Computed values

crystal, symmetry, method, states at the Fermi level [per eV per atom]
La6S5, C2/m, r2SCAN+rVV10, 0.57